When a surface Ta atom (bonded to 5 N, and to Zn and C of the adsorbate; 0.6 Å below the adsorbate-free surface's top heavy atom; one of 2 alike) beside intact adsorbed ZnEt2 on bare, distorted (100) surface of cubic TaN (surface coverage 0.65 nm⁻²) is calculated with r²SCAN+rVV10 (remark: the thin slab distorts; the surface is metastable, as it has a lower form), the shortest bond length Ta-N is 2.19 Å, the longest bond length Ta-N is 2.31 Å, the bond length Ta-Zn (to the adsorbate) is 2.80 Å and the bond length Ta-C (to the adsorbate) is 2.81 Å.